Simulation summary

## cubic Tl2ReCl6 (Fm-3m, cubic), Cd dopant on a Tl site (Cd_Tl), 1 in 8
r2SCAN+rVV10 results
remark: not the ground state; doubtful: the cell's symmetry or starting geometry may have kept it from a lower structure
substitution energy: 1.78 eV

## chalcopyrite GaAs0.5Sb0.5, Ge dopant on an As site (Ge_As), 1 in 8
AM05 results
remark: doubtful: it includes the strain energy of another functional's geometry
substitution energy: 0.88 eV